Computed values

Calculations on the (10-11) surface of Ir3Cu2 (space group R-3m) (6.9 Å film) with PBEsol yield a computed bandgap of 0.00 eV. Calculations on a (010)-oriented Ta2W4Mo surface (space group Cm, no. 8) (11.2 Å film) with PBEsol yield a computed bandgap of 0.00 eV. Calculations on a nanosheet of PtTeSe4 (space group P-1, no. 2) (1 layer) with HSEsol yield a computed bandgap of 1.13 eV. With MN15, we obtain for Mg2Zn2SSeTe2 (space group P-4, no. 81) a computed bandgap of 3.71 eV. Calculations on MgVRu2 (space group P4/mmm, no. 123) with HSE06 yield a computed bandgap of 0.00 eV. Calculations on CuPb2 (space group Fm-3m) with HISS yield a computed bandgap of 0.00 eV. With SOGGA, we obtain for AgSn4 (space group P4/nbm, no. 125) a computed bandgap of 0.00 eV. Calculations on a (100)-oriented CaSc2Zn9 surface (space group C2/m, no. 12) (8.5 Å film) with SG4 yield a computed bandgap of 0.00 eV. With BLYP, we obtain for the (11-20) surface of Y3Sb2Te (space group P-3m1) (8.6 Å film) a computed bandgap of 0.00 eV. With r2SCAN, we obtain for a (110)-oriented Ca2AuGa surface (space group P4/mmm, no. 123) (7.6 Å film) a computed bandgap of 0.00 eV. With rVV10, we obtain for a thin (100)-oriented layer of K2CdSiTe4 (about 13 Å thick (on the ordered crystal's own axes)) a computed bandgap of 1.22 eV. With BEEF-vdW, we obtain for a (100)-oriented InGa4AsSb4 surface (space group Imm2, no. 44) (6.5 Å film) a computed bandgap of 0.26 eV. Calculations on a (11-20)-oriented VMo2C2 surface (space group R-3m, no. 166) (10.3 Å film) with r2SCAN yield a computed bandgap of 0.00 eV. With HISS+SOC, we obtain for a (11-20)-oriented La2NiCuGe2 surface (space group P-6m2, no. 187) (4.2 Å film) a computed bandgap of 0.00 eV. Calculations on Pb4SSe3 (space group P4/mmm, no. 123) with HSE06 yield a computed bandgap of 0.81 eV. With HSE12s, we obtain for a (100)-oriented Co4PtNi8 surface (space group C2/m, no. 12) (7.8 Å film) a computed bandgap of 0.00 eV.